First-principles data

r²SCAN predicts that an O atom (bonded to 2 In and 1 Ga; 2.76 Å from the defect) at interstitial H (charge -1; as H on metal; nearest metals In at 1.9 Å, In at 2.0 Å, In at 2.8 Å, In at 3.1 Å and In at 3.4 Å) in amorphous InGaZnO_x (In/Ga/Zn molar ratio 2/2/1) (remark: such values missed their lab check; a learned potential made the glass; usually not the lowest form at this charge) has an oxygen-17 quadrupolar coupling C_Q of 5.29 MHz and an asymmetry parameter η of the electric field gradient tensor of 0.67.